Calculated properties

We ran PBE on InGa₂AlSe₆ (space group Cm) and found that its ΔE_f is -0.54 eV/atom.
When B3 beryllium selenide is calculated with PBEsol, the calculated band-gap energy is 2.46 eV. Experimentally, it has a band gap of 4.0 eV.
When fluorite-type Al₂Cu (at p = 20 GPa) is calculated with PBEsol (remark: without LO-TO splitting), the maximum zone-center phonon frequency (no LO-TO splitting) is 368 cm⁻¹.
When Pb4C3Ge (space group Amm2) is calculated with LDA, the density of electronic states g(E) within roughly 0.2 eV on either side of the Fermi level is 0.204 states/eV per atom.
We ran PBE on Bi₃SbPO₄Cl (space group Cm) ((001) plane strained biaxially by -1.2%) and found that its total energy per atom referenced to zero strain is 2.166 meV/atom and its mean in-plane stress σ_∥ (positive = tensile) is -1.309 GPa.
We ran PBE0@PBE on InB₂N₃ (space group Cmc2₁) ((100) plane strained biaxially by -0.75%) and found that its calculated band-gap energy is 2.94 eV.
When NaAsF4 (space group Cmcm) is calculated with PBEsol, the average volume per atom is 19.3 Å3/atom.
We ran PBE+D4 on ordered In₀.₂₅Ga₀.₇₅As (space group Cm) (Cm site ordering, fraction of unlike pairs = 46%) (remark: doubtful: it includes the strain energy of another functional's geometry) and found that its ΔE_f is -0.24 eV/atom.